alpha-quartz SiO2 (space group No. 154), (0001)-oriented surface, d_slab = 5.5 Å by r2SCAN meta-GGA => ionization potential (IP) 8.63 eV [lab value: SiO2 (amorphous): ionisation energy = 9.4 eV]
1T-HfS2, isolated sheet, 1-layer by PBE+D3(BJ) => ionization potential (IP) 6.33 eV
half-Heusler ZrCoSb, (110)-oriented surface, d_slab = 8.6 Å by GGA-PBE => ionization potential (IP) 3.99 eV
wurtzite AlN (space group P63mc), (10-10) surface, 10.8 Å film by GGA-PBE => ionization potential (IP) 5.63 eV [lab value: AlN (P63mc): ionisation energy = 9.5 eV (air-exposed epitaxial film, unchanged after sputter and anneal, synchrotron ARUPS)]
MgO (space group Fm-3m), (110) surface, 10.5 Å film by GGA-PBEsol => ionization potential (IP) 4.75 eV [lab value: MgO (Fm-3m): ionisation energy = 6.7 eV (MIES)]
SnGeSeTe (space group No. 6), isolated sheet, 1-layer by rev-vdW-DF2 (remark: doubtful) => ionization potential (IP) 4.88 eV
LiNbS3 (space group No. 161), (11-20)-oriented surface, d_slab = 12.6 Å by GGA-PBEsol => ionization potential (IP) 6.10 eV
InYAl2N4 (space group No. 156), (11-20)-oriented surface, d_slab = 6.8 Å by PBE0@PBE => ionization potential (IP) 5.65 eV
MgHgZnTe3 (space group No. 44), (100)-oriented surface, d_slab = 4.5 Å by GGA-PBEsol => ionization potential (IP) 5.30 eV
CaV2O6 (space group C2/m), (110) surface, 13.7 Å film by DFT-LDA => ionization potential (IP) 7.66 eV
In2Al2N3As (space group Cm), (010) surface, 7.0 Å film by DFT-LDA => ionization potential (IP) 5.39 eV
zinc-blende BP, (110)-oriented surface, d_slab = 6.4 Å by PBE+D3(BJ) => ionization potential (IP) 5.82 eV
AgInI4 (space group No. 10), isolated sheet, 1-layer by PBE+D3(BJ) => ionization potential (IP) 5.55 eV
MgZnO2 (space group No. 31), (100)-oriented surface, d_slab = 6.6 Å by GGA-PBE => ionization potential (IP) 5.78 eV
ScGaN2 (space group No. 156), (11-20)-oriented surface, d_slab = 5.1 Å by GGA-PBE => ionization potential (IP) 4.40 eV
GeC, isolated sheet by HSE06 hybrid DFT => ionization potential (IP) 5.30 eV
litharge (PbO), isolated sheet, 1-layer by r²SCAN+rVV10 => ionization potential (IP) 4.83 eV
Ag2GeS3 (space group Cmc21), (010) surface, 10.6 Å film by HSE06@PBE => ionization potential (IP) 6.44 eV
WMoTe4, isolated sheet by HSE06 hybrid DFT => ionization potential (IP) 5.11 eV
In3PAs2 (space group No. 20), (110)-oriented surface, d_slab = 5.7 Å by HSEsol => ionization potential (IP) 5.12 eV
zinc-blende SiGe (space group F-43m), (110) surface, 9.8 Å film, hydrogen-capped by DFT-LDA => ionization potential (IP) 4.35 eV
Ta3N5, (001)-oriented film, t ≈ 10 Å, outermost Ta atoms replaced with V by GGA-PBEsol => ionization potential (IP) 5.54 eV
Ge3SSeTe (space group Cm), (010) surface, 4.0 Å film by GGA-PBEsol => ionization potential (IP) 4.83 eV
ferroelectric orthorhombic ZrO2, (100)-oriented surface, d_slab = 8.0 Å by GGA-PBE => ionization potential (IP) 7.13 eV
GeSi3 (space group No. 160), (11-20)-oriented surface, hydrogen-terminated film, 7.8 Å thick by HSE06@PBE => ionization potential (IP) 5.03 eV
Bi2O2Se (space group No. 139), (101)-oriented surface, d_slab = 11.1 Å by DFT-LDA => ionization potential (IP) 4.90 eV [lab value: Bi2O2Se (I4/mmm): ionisation energy = 5.1 eV (n-type, valence band level)]
SnGe (space group No. 44), (010)-oriented surface, hydrogen-terminated film, 7.2 Å thick by DFT-LDA => ionization potential (IP) 4.30 eV
MgCdS2 (space group R-3m), (11-20) surface, 11.4 Å film by r2SCAN meta-GGA => ionization potential (IP) 5.35 eV
InSb, (110)-oriented film, ca. 12 Å thick by PBE+D3(BJ) => ionization potential (IP) 4.39 eV
CaMg2Sb2 (space group P-3m1), (10-11) surface, 17.7 Å film by GGA-PBE => ionization potential (IP) 4.97 eV
AlGaPAs (space group No. 26), (010)-oriented surface, d_slab = 13.6 Å by PBEsol+D3 => ionization potential (IP) 5.17 eV
YInSSe2, isolated sheet by r2SCAN meta-GGA (remark: doubtful) => ionization potential (IP) 7.24 eV